First-principles data

Task: estimate the vdW-DF-cx result for HfMo3Se2Te6 (P3m1).
Answer: computed bandgap 0.00 eV

Task: estimate the r2SCAN meta-GGA result for Zr3Ni3Ge2Si (P-62m).
Answer: volume 15.3 Å3/atom

Q: What does SevenNet-l3i5 (machine-learned potential) give for Hg2Zn6SeSTe6 (Cm)?
A: The Voigt–Reuss–Hill shear modulus is 17.37 GPa, the Hill-averaged Young's modulus is 46.15 GPa, the νH is 0.328, the speed of sound (longitudinal, polycrystalline) is 3.391 km/s, the shear sound speed (polycrystalline) is 1.714 km/s and the ΘD (elastic) is 185.6 K.

Task: estimate the DFT (PBEsol) result for Cs2CaMgAg2S4 (C222).
Answer: computed bandgap 2.45 eV

Task: estimate the r2SCAN meta-GGA result for TaMo8 (I4/mmm) (+0.5% (100) biaxial strain).
Answer: DOS near EF (about ±0.2 eV) 0.520 states/eV per atom, strain-induced change in total energy 1.105 meV/atom and average in-plane stress (tensile positive) 2.549 GPa

Task: estimate the r2SCAN meta-GGA result for Al3Sb2As (Cmcm) (+1.2% uniaxial strain parallel to [001]).
Answer: volume 21.8 Å3/atom

Task: estimate the PET-OMat-S (machine-learned potential) result for ordered Cs0.5K0.5ZnP (P-3m1).
Answer: B0 35 GPa

Task: estimate the DFT (PBEsol) result for Cd4Sn2S3Se3 (Cm).
Answer: calculated density 6.351 g/cc, average nearest-neighbor distance 2.757 Å, cell parameter a 20.57 Å, unit-cell parameter b 3.990 Å, unit cell dimension c 6.887 Å and angle between the a and c axes of the conventional cell 109.3 °

Task: estimate the DD-r2SCANH result for Al2GeSe (I-42d) (-2.4% (001) biaxial strain).
Answer: computed bandgap 1.73 eV

Q: What does HSE06+D3 give for C2H6Zn (P21/c) (at 2 gigapascals)?
A: The volume is 8.5 Å3/atom.

Task: estimate the DFT-LDA result for FePb (P6/mmm).
Answer: volume 18.2 Å3/atom

Q: What does MS-B86bl give for BaFeO2H (P4/mmm) (spins up-up-down)?
A: The DOS near EF (about ±0.4 eV) is 0.309 states/eV per atom, the spin polarisation near the Fermi level is -12.76 % and the largest local magnetic moment (spin contribution) is 3.420 μB.

Q: What does PET-MAD-S 1.6 (machine-learned potential) give for ordered In0.6Al0.4As (R-3m)?
A: The lowest optical-branch frequency at the BZ center (negative for an imaginary mode) is 42.60 cm-1.

Q: What does r2SCAN meta-GGA give for Nb4Ga3 (P6/mmm) (+1% uniaxial strain along [1-100])?
A: The DOS near EF (about ±0.2 eV) is 0.758 states/eV per atom, the strain-induced change in total energy is 0.926 meV/atom and the axial stress under uniaxial loading (tensile positive) is 1.783 GPa.

Task: estimate the r2SCAN meta-GGA result for HgSnSe (P3m1).
Answer: volume 29.1 Å3/atom

Task: estimate the EAM (force field) result for Mo4Cu3 (Fmmm) (remark: doubtful: it relaxed to a cell whose proportions differ from the given one's by over 8%).
Answer: volume 14.8 Å3/atom

Q: What does HSE06+D3 give for AuCl3 (P21/c) (-0.5% (001) biaxial strain)?
A: The computed bandgap is 2.58 eV.

Task: estimate the r2SCAN meta-GGA result for SrIr2In9 (P6/mmm) (+1.2% biaxial strain in the (11-20) plane).
Answer: perpendicular strain ε⊥ along the (11-20) normal -1.001 %

Q: What does GLLB-SC give for Na2InBiI6 (R3) (ε_biax = +1% in the (0001) plane, all other strains zero)?
A: The hole eff. mass (directional harmonic avg.) is 0.522 m0.

Task: estimate the r2SCAN+D3(BJ) result for AlSeCl (Pmmn).
Answer: 50th-percentile optical transition energy 7.399 eV

Task: estimate the r2SCAN meta-GGA result for Cd5MgSSe5 (P3m1).
Answer: calculated density 5.033 g/cc, average nearest-neighbor distance 2.613 Å, cell parameter a 4.287 Å, unit cell dimension c 21.00 Å and ⟨d⟩ from the Mg site to its 4 NNs 2.555 Å

Q: What does r2SCAN meta-GGA give for CTi2 (P-3m1)?
A: The B0 is 144 GPa.

Q: What does HSE06 hybrid DFT give for chalcopyrite CdSnP2 (I-42d) (+3% (001) biaxial strain)?
A: The computed lowest direct band-gap energy E_dir is 0.954 eV, the strain-induced change in total energy is 11.25 meV/atom and the average in-plane stress (tensile positive) is 2.374 GPa.
Measurements on unstrained CdSnP2 (chalcopyrite, I-42d) find a band gap of 1.17 eV.

Q: What does r2SCAN meta-GGA give for ordered In0.25Al0.75As0.5P0.5 (P3m1) (-0.5% uniaxial strain parallel to [11-20])?
A: The volume is 22.9 Å3/atom.

Q: What does DFT (PBEsol) give for Ba2RuFeO6 (Fm-3m) (-0.75% uniaxial strain parallel to [111])?
A: The net magnetization is 0.66 μ_B/atom.

Task: estimate the EAM (force field) result for Ta4W5 (P-3m1).
Answer: volume 16.7 Å3/atom

Task: estimate the DFT (PBEsol) result for Ru5Pt2Si2Ge2 (P3m1).
Answer: DOS near EF (about ±0.4 eV) 0.793 states/eV per atom

Task: estimate the DFT (PBEsol) result for MnCoAl (I4mm).
Answer: speed of sound (longitudinal, polycrystalline) 6.386 km/s, shear sound speed (polycrystalline) 3.615 km/s and ΘD (elastic) 528.8 K

Q: What does rVV10 give for Mg7Zn (P-6m2) (-1% uniaxial strain along [1-100]) (remark: doubtful)?
A: The DOS near EF (about ±0.2 eV) is 0.345 states/eV per atom.

Q: What does HSE06+BSE give for KNbO3 (Pm-3m) (+1% uniaxial strain along [001], other dimensions held)?
A: The 50th-percentile optical transition energy is 5.187 eV.

Task: estimate the DFT (PBEsol) result for Mg2NbN3 (C2/c) (in the Mg2SbN3 lattice).
Answer: Voigt–Reuss–Hill shear modulus 66.20 GPa, Hill-averaged Young's modulus 168.8 GPa, νH 0.275, speed of sound (longitudinal, polycrystalline) 7.308 km/s and shear sound speed (polycrystalline) 4.071 km/s

Q: What does DFT (PBEsol) give for Sr2CdAl7 (P-4m2)?
A: The calculated density is 3.576 g/cc, the average nearest-neighbor distance is 2.788 Å, the cell parameter a is 4.413 Å, the unit cell dimension c is 11.36 Å and the ⟨d⟩ from the Cd site to its 4 NNs is 2.707 Å.